DFT-PBE predicts that the (0001) surface of layered hexagonal AlN (P63/mmc) (6.3 Å film) has a γ<sub>surf</sub> of 0.76 J m⁻².